formula  system  theory  remark  segregation energy at the preferred site with respect to the substitutional position in bulk Mo (negative = exothermic) [eV]
Zn at the bcc Mo Σ11 (332)[1$\bar{1}$0] symmetric tilt boundary  one solute per 0.93 nm² of boundary area  r²SCAN  this method missed its lab check  -0.66